Sc2GaAl (No. 65); PET-OMAD-S (machine-learned potential); V/N: 18.5 A^3/atom
stannite Cu2CdSnS4, ε_biax = +1.2% in the (001) plane; SevenNet-l3i5 (machine-learned potential); V/N: 21.9 A^3/atom